With PBE+D3(BJ), we obtain for a nanosheet of HgBr2 (remark: doubtful) a hole effective mass mh* harmonically averaged over directions of 1.376 m_0. With GGA-PBEsol, we obtain for LaYNb2O8 (C2) a hole effective mass mh* harmonically averaged over directions of 1.797 m_0. Calculations on gamma-TaNO (uniaxial [010] strain of -1.5%, laterally clamped) with GGA-PBEsol yield a hole effective mass mh* harmonically averaged over directions of 1.007 m_0, a strain energy per atom of 4.130 meV/atom and a longitudinal stress in uniaxial tension (+) or compression (−) of -6.249 GPa. With GLLB-SC, we obtain for a nanosheet of InTe (both in-plane lattice constants changed by +2%) a hole effective mass mh* harmonically averaged over directions of 2.012 m_0.